Simulation summary

DFT (r2SCAN) predicts that Hf(SeO3)2 (P2_1/c) has a heat of formation of -1.81 eV atom⁻¹.

DFT (PBE) predicts that monoclinic scheelite BiVO4 has a heat of formation of -1.78 eV atom⁻¹.